Simulation summary

When vanadium at the Al position in wurtzite aluminum nitride (charge -1, spin 3/2, about C1 symmetry, nucleus: V with 4 N at 2.06 to 2.11 Å, part of the defect and with the most spin) is calculated with DD-PBE0 on HSE06 geometries (remark: transition-metal guests' couplings missed their lab check; the orbital term is left out, and may be large), the isotropic ⁵¹V hyperfine coupling a is -88.3 MHz and the axial ⁵¹V hyperfine coupling b (A∥ = a + 2b) is 10.3 MHz.
We ran r²SCAN on HSE06 geometries on vanadium at the Hf position in zircon-type hafnium silicate (charge 0, spin 1/2, about D2d symmetry, nucleus: V with 8 O at 2.05 to 2.17 Å, part of the defect and with the most spin) (remark: transition-metal guests' couplings missed their lab check; the orbital term is left out, and may be large) and found that its isotropic ⁵¹V hyperfine coupling a is -129 MHz and its axial ⁵¹V hyperfine coupling b (A∥ = a + 2b) is -102 MHz.